Computed values

[r2SCAN] CrTi2 (space group I4/mmm), (101) surface, slab thickness = 11.6 Å: surface energy = 2.51 J/m²
[PBEsol] GaNiLa2O6 (space group C2/m): theoretical gap between filled and empty levels = 0.000 eV